Simulation summary

Formula	Space group	Case	Functional	Remark	Principal component of A(¹⁷O) with the smallest absolute value [MHz]	¹⁷O principal hyperfine coupling constant (middle by magnitude) [MHz]	¹⁷O A-tensor eigenvalue of largest magnitude [MHz]	Core correction A_1c to the ¹⁷O Fermi-contact hyperfine coupling [MHz]
hafnium zirconate	Pc, no. 7	F dopant on an O site next to a Ga dopant on a Hf site, polar orthorhombic phase, Hf and Zr in alternate (001) planes, charge +1, spin 1/2, on the O site with 2 Hf and 1 Zr at a mean 2.11 Å, about C1 symmetry, nucleus: O with 1 Ga at 2.02 Å, 1 Zr at 2.37 Å and 1 Hf at 2.40 Å, with the most spin	HSE06 hybrid DFT	a lower, rearranged state exists	75.3	77.5	-313	112